HSE06@PBE gives the t-hafnium oxide (100) surface (thickness t = 5.3 Å) an E_vac − E_CBM of 1.6 eV. Experimentally, HfO2 (phase not stated) has an electron affinity of 2.7 eV.

PBE0@PBE predicts that the yttrium niobate (001) surface (P2/c, #13) (thickness t = 5.3 Å) has an E_vac − E_CBM of 2.0 eV.

DFT-LDA predicts that a nanosheet of ordered InSe0.75S0.25 (Cm, #8) (1-layer) (remark: doubtful) has an E_vac − E_CBM of 4.8 eV.

HSE06@PBE predicts that the wurtzite gallium antimonide (11-20) surface (P6_3mc, #186) (thickness t = 6.5 Å) has an E_vac − E_CBM of 4.2 eV. Experiment gives GaSb (cubic, F-43m) an electron affinity of 4.06 eV (300 K).

r²SCAN+D3(BJ) gives a sheet of Hf2ZrTiS8 (P2/m) (1 layer) an E_vac − E_CBM of 5.6 eV.

HSE06@PBE gives a nanosheet of lead selenide (Cmcm, #63) (3-layer) an E_vac − E_CBM of 3.3 eV. Measurements on PbSe (Fm-3m) find an electron affinity of 4.2 eV.

GGA-PBE predicts that the ordered Ge0.25Si0.75 (100) surface (C2/m, #12) (6.3 Å thick hydrogen-passivated film) has an E_vac − E_CBM of 3.4 eV.

r²SCAN+D3(BJ) predicts that the lithium vanadium oxyfluoride (110) surface (C2/m, #12) (thickness t = 7.9 Å) has an E_vac − E_CBM of 2.5 eV.

r²SCAN predicts that the SrMgSe2 (110) surface (P4/mmm, #123) (thickness t = 11.8 Å) has an E_vac − E_CBM of 3.0 eV.

r²SCAN gives the TiVO4 (010) surface (Pc, #7) (thickness t = 9.1 Å) an E_vac − E_CBM of 5.4 eV.

PBE+D3(BJ) gives the CdHgZnTe3 (11-20) surface (P3m1, #156) (thickness t = 6.7 Å) an E_vac − E_CBM of 3.5 eV.

WC gives the Ge2N2O (010) surface (Cmc2_1, #36) (thickness t = 11.7 Å) an E_vac − E_CBM of 4.8 eV.

r²SCAN gives the ScBSe3 (100) surface (I-4m2, #119) (thickness t = 7.2 Å) an E_vac − E_CBM of 5.7 eV.

HSE06@PBE gives a (11-20) slab of ordered Ga0.5Al0.5N (ca. 8 Å thick, outermost gallium exchanged for indium) an E_vac − E_CBM of 3.6 eV.

WC gives the rocksalt tin telluride (001) surface (Fm-3m, #225) (thickness t = 9.4 Å) an E_vac − E_CBM of 4.0 eV. When SnTe (cubic, Fm-3m) is measured, the electron affinity is 4.5 eV (298 K).

SCAN gives a sheet of BiSbTe3 (R3m) (2 layers) an E_vac − E_CBM of 4.4 eV.